Calculated properties

We ran r2SCAN+SOC on LiIn5Cl6 [C2/m] and found that its valence spin splitting is 0.00 meV, its valence spin splitting coefficient α is 0.00 eV Å, its conduction spin splitting is 0.00 meV and its conduction spin splitting coefficient α is 0.00 eV Å.